Calculated properties

compound  symmetry  system  method  remark  result
Nb5Ta3  Im-3m  -  HSE12+SOC  -  density of states within about 0.4 eV of the Fermi energy 1.074 states/eV per atom
Co8Nb3Ti  P3m1  Ta-on-Nb substitution (next to 12 Co and 4 Nb), site fraction 1/9  BEEF-vdW  -  density of states within about 0.4 eV of the Fermi energy 1.530 states/eV per atom; electron spin polarization in an energy window around EF -14.56 %; net magnetic moment of the simulation cell (spin only) 16.62 μB; largest atomic spin magnetic moment 1.128 μB
Ti3MoRuCo  P4mm  neutral Co-on-Ru antisite, 24-atom cell  DFT (LDA)  -  density of states within about 0.4 eV of the Fermi energy 0.851 states/eV per atom
TiWCN  P3  -  DFT-r2SCAN  -  density of states within about 0.4 eV of the Fermi energy 0.331 states/eV per atom
B11 TiAg  P4/nmm  Sb substituting for Ti, 1 in 16  DFT (LDA)  -  density of states within about 0.4 eV of the Fermi energy 0.669 states/eV per atom
In2Pd4CaSr  P-6m2  neutral In vacancy defect, 32-site supercell  HISS  -  density of states within about 0.4 eV of the Fermi energy 0.355 states/eV per atom
Al2Ru5Ta2Ti  P4/mmm  -  DFT-HSE06  -  density of states within about 0.4 eV of the Fermi energy 0.197 states/eV per atom; Voigt–Reuss–Hill shear modulus 141.3 GPa; E_Hill 355.6 GPa; C11 476.0 GPa; C12 131.6 GPa; C13 129.1 GPa
Pd5CuSn2  Pbam  neutral Sn vacancy, 32-atom cell  r2SCAN+D3(BJ)-ATM  -  density of states within about 0.4 eV of the Fermi energy 0.262 states/eV per atom
Sn3Mg4Ba2Sb  P-4m2  Bi-on-Sb substitution, site fraction 1/4  rev-vdW-DF2  doubtful  density of states within about 0.4 eV of the Fermi energy 0.231 states/eV per atom
Mo3WC2  P2  neutral C vacancy defect (site 4 of 4), 24-site supercell  DFT-r2SCAN  -  density of states within about 0.4 eV of the Fermi energy 0.536 states/eV per atom
In2Cu3PdZr2  P-4m2  -  vdW-DF2  -  density of states within about 0.4 eV of the Fermi energy 0.301 states/eV per atom
Ge2SiC  R3m  -  optB88-vdW  -  density of states within about 0.4 eV of the Fermi energy 0.103 states/eV per atom